Simulation summary

According to r²SCAN+rVV10, ScHfRuCo (110) (F-43m, cubic) (film thickness 8.9 Å) has a density of states within about 0.2 eV of the Fermi level of 0.725 states/eV per atom.

At the WC level, SrIn5 (100) (Cmmm, orthorhombic) (film thickness 4.7 Å) (remark: doubtful) shows a density of states within about 0.2 eV of the Fermi level of 0.651 states/eV per atom.

According to DFT-PBEsol, Ti6Bi2N (P-3m1, trigonal) has a density of states within about 0.2 eV of the Fermi level of 1.116 states/eV per atom, a shear modulus (Hill average) of 34.54 GPa, a Young's modulus (Hill average) of 94.77 GPa, an elastic constant C11 of 168.2 GPa, an elastic constant C12 of 105.6 GPa and an elastic constant C13 of 85.67 GPa.

According to SG4, the (101) surface of Sr2PdIn2Sn4 (I4/mmm) (22.7 Å film) has a density of states within about 0.2 eV of the Fermi level of 0.448 states/eV per atom.

According to rVV10, a sheet of GdTe3 (Cmcm) (1 layer) (remark: doubtful) has a density of states within about 0.2 eV of the Fermi level of 0.325 states/eV per atom and a spin polarisation near the Fermi level of -2.22 %.

According to WC, Zr2TaRh (110) (P4/mmm, tetragonal) (film thickness 9.3 Å) has a density of states within about 0.2 eV of the Fermi level of 0.995 states/eV per atom.

At the BEEF-vdW level, Ni3Cu2Al (0001) (P-3m1, trigonal) (film thickness 18.5 Å) shows a density of states within about 0.2 eV of the Fermi level of 0.822 states/eV per atom.

At the GAM level, CuGaAl (P4/nmm) shows a density of states within about 0.2 eV of the Fermi level of 0.276 states/eV per atom.

According to DFT-HSE06, Pt4Pd3 (100) (Immm, orthorhombic) (film thickness 4.1 Å) has a density of states within about 0.2 eV of the Fermi level of 1.355 states/eV per atom.

At the DFT-PBEsol level, a (10-10) film of GdPt2In (about 8 Å thick, with Dy for the outermost Gd) shows a density of states within about 0.2 eV of the Fermi level of 1.356 states/eV per atom, a spin polarisation near the Fermi level of -63.60 % and a largest spin moment on one atom of 6.921 μB.

At the DFT-r2SCAN level, the (11-20) surface of IrCo2 (P-6m2) (7.8 Å film) (remark: not the ground state) shows a density of states within about 0.2 eV of the Fermi level of 0.837 states/eV per atom, a spin polarisation near the Fermi level of -49.68 % and a largest spin moment on one atom of 2.256 μB.

According to DFT-r2SCAN, V8Ir (100) (I4/mmm, tetragonal) (film thickness 4.4 Å) has a density of states within about 0.2 eV of the Fermi level of 1.716 states/eV per atom.